SiClN(C(CH₃)(NCH₃))(CH₃)* → Me-amd* + SiCl* on the Co/Si-terminated CoSi₂(110) surface, Me-amd: N,N'-dimethylacetamidinate by harmonic transition-state theory on r²SCAN+rVV10//rev-vdW-DF2 (remark: the same calculation in rev-vdW-DF2 missed its lab check on barriers) -> log10 kf(200 °C) in s⁻¹ 9.5, log10 kf(300 °C) in s⁻¹ 10.2, log10 kf(400 °C) in s⁻¹ 10.6, log₁₀(k_−1/s⁻¹), reverse step, per site with θ = 1 for each reacting adsorbate, T = 300 °C 2.9
gas-phase ligand exchange Ir(acac)(cod) + TiCl4 → Ir(cod)Cl + Ti(acac)Cl3, acac: acetylacetonate, cod: 1,5-cyclooctadiene by PW6B95-D3(BJ)//ωB97X-D3(BJ) (remark: not checked against measurements) -> TS enthalpy at 298 K relative to separated reactants (singlet pathway, step 2 of 2) -13.4 kJ/mol
gaseous ScCl3(C2H4), name: trichloro(ethylene)scandium by binary-encounter-Bethe (BEB) theory on G0W0 levels//ωB97X-D3(BJ) (remark: not checked against measurements) -> electron collisional ionisation rate coefficient in a Maxwellian plasma with kT_e = 2 eV 3.6e-16 m³/s, electron collisional ionisation rate coefficient in a Maxwellian plasma with kT_e = 3 eV 3.5e-15 m³/s, electron collisional ionisation rate coefficient in a Maxwellian plasma with kT_e = 5 eV 2.5e-14 m³/s, electron collisional ionisation rate coefficient in a Maxwellian plasma with kT_e = 10 eV 1.3e-13 m³/s
gaseous SiHI, name: iodosilylene by binary-encounter-Bethe (BEB) theory on G0W0 levels//ωB97X-D3(BJ) (remark: not checked against measurements) -> electron collisional ionisation rate coefficient in a Maxwellian plasma with kT_e = 2 eV 6.3e-16 m³/s, electron collisional ionisation rate coefficient in a Maxwellian plasma with kT_e = 3 eV 4.3e-15 m³/s, electron collisional ionisation rate coefficient in a Maxwellian plasma with kT_e = 5 eV 2.3e-14 m³/s, electron collisional ionisation rate coefficient in a Maxwellian plasma with kT_e = 10 eV 9.5e-14 m³/s